DFT results

* V2HfO6 (C2/m, no. 12): Boltzmann equation in r2SCAN+U coherence fraction κ_C/κ_L at 300 K (r2SCAN+U, BTE) 4.88 %, mean fractional linewidth ⟨Γ/ω⟩ at T = 300 K from the r2SCAN+U phonon Boltzmann equation 2.28 %